Calculated properties

ωB97M-V//ωB97X-D3(BJ) gives the gas-phase reaction e + FeI(CO)₃ → Fe(CO)₃ + I⁺ + 2e (remark: not checked against measurements; includes a large, rough spin-orbit shift; a ground state's spin is unsure) a 0 K thermochemical threshold energy of 12.82 eV.

ωB97M-V//ωB97X-D3(BJ) gives the gas-phase dissociative ionization e⁻ + InMe(OMe) → InMe⁺ + OCH3 + 2 e⁻ (remark: not checked against measurements) a 0 K thermochemical threshold energy of 9.20 eV.